DFT results

We ran r2SCAN on a Zn atom (bonded to 4 O; to 3 O without the defect; 2.64 Å from the defect) at an O vacancy (charge +2; the missing O was bonded to 2 In and 1 Zn; nearest metals In at 2.5 Å, In at 2.5 Å, Zn at 2.6 Å, Ga at 2.7 Å and Ga at 3.4 Å) in non-crystalline In–Ga–Zn oxide with [In]:[Ga]:[Zn] = 2:1:1 (remark: not checked against measurements; a learned potential made the glass; without the cell's charged background, about 0.2 eV higher per unit of positive charge; with the core hole its sign may differ) and found that its Zn 1s XPS binding energy shift (initial-state approximation) referenced to the mean of all Zn sites in the defect-free film is 0.15 eV and its initial-state Zn 1s core-level shift (CLS) from the same atom's binding energy in the pristine structure is -0.30 eV. We ran r2SCAN on a Zn atom (bonded to 4 O; 3.84 Å from the defect) at an O vacancy (charge 0; the missing O was bonded to 2 In, 1 Ga and 1 Zn; nearest metals Ga at 1.6 Å, In at 1.9 Å, Zn at 2.0 Å, In at 2.3 Å and In at 3.6 Å) in a-InGaZnO₄ model prepared by cooling at 270 K/ps (remark: not checked against measurements; a learned potential made the glass; with the core hole its sign may differ) and found that its Zn 1s XPS binding energy shift (initial-state approximation) referenced to the mean of all Zn sites in the defect-free film is -0.06 eV and its initial-state Zn 1s core-level shift (CLS) from the same atom's binding energy in the pristine structure is 0.17 eV. We ran r2SCAN on a Zn atom (bonded to 4 O; 3.05 Å from the defect) at interstitial H (charge -1; as a hydroxyl; nearest metals Zn at 2.5 Å, Zn at 2.5 Å, Zn at 2.6 Å, Zn at 2.8 Å and Zn at 3.0 Å) in non-crystalline In–Ga–Zn oxide with [In]:[Ga]:[Zn] = 1:3:6 (remark: not checked against measurements; a learned potential made the glass; it may ionize in a larger cell; metals trap two of the electrons, and in HSE06 such forms are almost never as stable as charge +1; without the cell's charged background, about 0.2 eV higher per unit of positive charge; with the core hole its sign may differ) and found that its Zn 1s XPS binding energy shift (initial-state approximation) referenced to the mean of all Zn sites in the defect-free film is -0.13 eV and its initial-state Zn 1s core-level shift (CLS) from the same atom's binding energy in the pristine structure is -0.26 eV. We ran r2SCAN on a Zn atom (bonded to 4 O; 3.43 Å from the defect) (the lower in shift of 2 such) at an O vacancy holding two H (charge 0; as two H on metals; the missing O was bonded to 3 In; nearest metals In at 2.0 Å, In at 2.3 Å, In at 2.8 Å, Zn at 3.5 Å and Zn at 3.6 Å) in amorphous indium-zinc oxide (1:5 In:Zn) (remark: not checked against measurements; a learned potential made the glass; with the core hole its sign may differ) and found that its Zn 1s XPS binding energy shift (initial-state approximation) referenced to the mean of all Zn sites in the defect-free film is 0.02 eV and its initial-state Zn 1s core-level shift (CLS) from the same atom's binding energy in the pristine structure is 0.31 eV. When a Zn atom (bonded to 4 O; 3.15 Å from the defect) at an O vacancy holding one H (charge -1; as H on metal; the missing O was bonded to 1 In, 1 Ga and 1 Zn; nearest metals In at 1.7 Å, In at 2.0 Å, In at 2.3 Å, Zn at 2.3 Å and Zn at 3.7 Å) in non-crystalline In–Ga–Zn oxide with [In]:[Ga]:[Zn] = 5:1:6 is calculated with r2SCAN (remark: not checked against measurements; a learned potential made the glass; the structure isn't a minimum in HSE06; metals trap two of the electrons, and in HSE06 such forms are almost never as stable as charge +1; without the cell's charged background, about 0.2 eV higher per unit of positive charge; with the core hole its sign may differ), the Zn 1s XPS binding energy shift (initial-state approximation) referenced to the mean of all Zn sites in the defect-free film is 0.42 eV and the initial-state Zn 1s core-level shift (CLS) from the same atom's binding energy in the pristine structure is -0.01 eV. When a Zn atom (bonded to 4 O; 3.24 Å from the defect) at an O vacancy (charge 0; the missing O was bonded to 1 In, 1 Ga and 1 Zn; nearest metals In at 1.9 Å, Zn at 2.0 Å, Ga at 2.0 Å, Zn at 3.2 Å and Zn at 3.3 Å) in non-crystalline In–Ga–Zn oxide with [In]:[Ga]:[Zn] = 1:1:4 is calculated with r2SCAN (remark: not checked against measurements; a learned potential made the glass; it may ionize in a larger cell; with the core hole its sign may differ), the Zn 1s XPS binding energy shift (initial-state approximation) referenced to the mean of all Zn sites in the defect-free film is 0.10 eV and the initial-state Zn 1s core-level shift (CLS) from the same atom's binding energy in the pristine structure is 0.06 eV. We ran r2SCAN on a Zn atom (bonded to 4 O; 3.63 Å from the defect) at an O vacancy holding one H (charge +1; as H on metal; the missing O was bonded to 2 In, 1 Ga and 1 Zn; nearest metals Ga at 2.0 Å, In at 2.3 Å, In at 2.5 Å, Zn at 2.5 Å and In at 3.4 Å) in non-crystalline In–Ga–Zn oxide with [In]:[Ga]:[Zn] = 5:1:3 (remark: not checked against measurements; a learned potential made the glass; without the cell's charged background, about 0.2 eV higher per unit of positive charge; with the core hole its sign may differ) and found that its Zn 1s XPS binding energy shift (initial-state approximation) referenced to the mean of all Zn sites in the defect-free film is 0.04 eV and its initial-state Zn 1s core-level shift (CLS) from the same atom's binding energy in the pristine structure is 0.02 eV. We ran r2SCAN on a Zn atom (bonded to 4 O; 2.71 Å from the defect) at interstitial H (charge +1; as a hydroxyl; nearest metals Zn at 2.5 Å, Zn at 2.6 Å, Zn at 2.6 Å, Zn at 2.7 Å and Zn at 2.7 Å) in amorphous indium-zinc oxide (1:1 In:Zn) (remark: not checked against measurements; a learned potential made the glass; the structure isn't a minimum in HSE06; includes a lasting rearrangement of the glass; without the cell's charged background, about 0.2 eV higher per unit of positive charge; with the core hole its sign may differ) and found that its Zn 1s XPS binding energy shift (initial-state approximation) referenced to the mean of all Zn sites in the defect-free film is 0.18 eV and its initial-state Zn 1s core-level shift (CLS) from the same atom's binding energy in the pristine structure is 0.13 eV. When a Zn atom (bonded to 4 O; 3.63 Å from the defect) at interstitial H (charge -1; as a hydroxyl; nearest metals Zn at 2.4 Å, In at 2.7 Å, In at 2.8 Å, Ga at 2.8 Å and Ga at 3.0 Å) in non-crystalline In–Ga–Zn oxide with [In]:[Ga]:[Zn] = 1:3:2 is calculated with r2SCAN (remark: not checked against measurements; a learned potential made the glass; it may ionize in a larger cell; metals trap two of the electrons, and in HSE06 such forms are almost never as stable as charge +1; without the cell's charged background, about 0.2 eV higher per unit of positive charge; with the core hole its sign may differ), the Zn 1s XPS binding energy shift (initial-state approximation) referenced to the mean of all Zn sites in the defect-free film is -0.03 eV and the initial-state Zn 1s core-level shift (CLS) from the same atom's binding energy in the pristine structure is 0.07 eV. We ran r2SCAN on a Zn atom (bonded to 4 O; 3.71 Å from the defect) at an O vacancy holding one H (charge +1; as H on metal; the missing O was bonded to 1 In, 1 Ga and 2 Zn; nearest metals Ga at 1.7 Å, In at 2.2 Å, Zn at 2.9 Å, Zn at 3.0 Å and Zn at 3.0 Å) in non-crystalline In–Ga–Zn oxide with [In]:[Ga]:[Zn] = 3:1:2 (remark: not checked against measurements; a learned potential made the glass; includes a lasting rearrangement of the glass; without the cell's charged background, about 0.2 eV higher per unit of positive charge; with the core hole its sign may differ) and found that its Zn 1s XPS binding energy shift (initial-state approximation) referenced to the mean of all Zn sites in the defect-free film is 0.35 eV and its initial-state Zn 1s core-level shift (CLS) from the same atom's binding energy in the pristine structure is 0.05 eV. We ran r2SCAN on a Zn atom (neighbours O at 1.93, 1.95, 1.95 and 2.05 Å; nearest metal Zn at 2.78 Å) in non-crystalline In–Ga–Zn oxide with [In]:[Ga]:[Zn] = 2:1:2 (defect-free, quenched sample 4) (remark: not checked against measurements; a learned potential made the glass) and found that its Zn 1s XPS binding energy shift (initial-state approximation) referenced to the mean of all Zn sites in the defect-free film is 0.11 eV. We ran r2SCAN on a Zn atom (bonded to 4 O; 2.94 Å from the defect) at interstitial H (charge +1; as a hydroxyl; nearest metals Ga at 2.3 Å, Zn at 2.3 Å, Ga at 2.4 Å, Ga at 2.6 Å and Zn at 2.8 Å) in amorphous gallium-zinc oxide (1:1 Ga:Zn) (remark: not checked against measurements; a learned potential made the glass; without the cell's charged background, about 0.2 eV higher per unit of positive charge; with the core hole its sign may differ) and found that its Zn 1s XPS binding energy shift (initial-state approximation) referenced to the mean of all Zn sites in the defect-free film is -0.05 eV and its initial-state Zn 1s core-level shift (CLS) from the same atom's binding energy in the pristine structure is 0.41 eV. We ran r2SCAN on a Zn atom (bonded to 4 O; 3.71 Å from the defect) at interstitial H (charge -1; as H on metal; nearest metals Zn at 1.7 Å, Zn at 1.7 Å, Zn at 2.6 Å, Ga at 2.6 Å and Zn at 3.4 Å) in amorphous Ga-Zn oxide (Ga:Zn = 1:2) (remark: not checked against measurements; a learned potential made the glass; usually not the lowest form at this charge; without the cell's charged background, about 0.2 eV higher per unit of positive charge; with the core hole its sign may differ) and found that its Zn 1s XPS binding energy shift (initial-state approximation) referenced to the mean of all Zn sites in the defect-free film is -0.09 eV and its initial-state Zn 1s core-level shift (CLS) from the same atom's binding energy in the pristine structure is -0.15 eV. We ran r2SCAN on a Zn atom (bonded to 4 O; 3.18 Å from the defect) at interstitial H (charge -1; as a hydroxyl; nearest metals Zn at 2.5 Å, In at 2.6 Å, Zn at 2.6 Å, Zn at 2.9 Å and Zn at 3.0 Å) in non-crystalline In–Ga–Zn oxide with [In]:[Ga]:[Zn] = 1:1:2 (remark: not checked against measurements; a learned potential made the glass; it may ionize in a larger cell; metals trap two of the electrons, and in HSE06 such forms are almost never as stable as charge +1; includes a lasting rearrangement of the glass; without the cell's charged background, about 0.2 eV higher per unit of positive charge; with the core hole its sign may differ) and found that its Zn 1s XPS binding energy shift (initial-state approximation) referenced to the mean of all Zn sites in the defect-free film is -0.02 eV and its initial-state Zn 1s core-level shift (CLS) from the same atom's binding energy in the pristine structure is 0.02 eV. We ran r2SCAN on a Zn atom (bonded to 5 O; 3.36 Å from the defect) at an O vacancy (charge +2; the missing O was bonded to 3 In and 2 Zn; nearest metals Zn at 2.2 Å, In at 2.4 Å, In at 2.4 Å, Zn at 2.4 Å and In at 2.6 Å) in amorphous indium-zinc oxide (1:2 In:Zn) (remark: not checked against measurements; a learned potential made the glass; without the cell's charged background, about 0.2 eV higher per unit of positive charge; with the core hole its sign may differ) and found that its Zn 1s XPS binding energy shift (initial-state approximation) referenced to the mean of all Zn sites in the defect-free film is 0.09 eV and its initial-state Zn 1s core-level shift (CLS) from the same atom's binding energy in the pristine structure is 0.05 eV. When a Zn atom (bonded to 4 O; 3.22 Å from the defect) at an O vacancy (charge 0; the missing O was bonded to 1 Ga and 2 Zn; nearest metals Ga at 1.6 Å, Zn at 1.6 Å, Zn at 1.7 Å, Zn at 3.2 Å and Ga at 3.3 Å) in amorphous gallium-zinc oxide (1:5 Ga:Zn) is calculated with r2SCAN (remark: not checked against measurements; a learned potential made the glass; with the core hole its sign may differ), the Zn 1s XPS binding energy shift (initial-state approximation) referenced to the mean of all Zn sites in the defect-free film is -0.20 eV and the initial-state Zn 1s core-level shift (CLS) from the same atom's binding energy in the pristine structure is 0.09 eV. We ran r2SCAN on a Zn atom (bonded to 4 O; 3.25 Å from the defect) at an O vacancy (charge 0; the missing O was bonded to 3 In and 1 Zn; nearest metals In at 1.9 Å, In at 2.2 Å, Zn at 2.3 Å, In at 2.3 Å and Zn at 3.2 Å) in non-crystalline In–Ga–Zn oxide with [In]:[Ga]:[Zn] = 4:2:3 (remark: not checked against measurements; a learned potential made the glass; it may ionize in a larger cell; with the core hole its sign may differ) and found that its Zn 1s XPS binding energy shift (initial-state approximation) referenced to the mean of all Zn sites in the defect-free film is 0.24 eV and its initial-state Zn 1s core-level shift (CLS) from the same atom's binding energy in the pristine structure is -0.04 eV.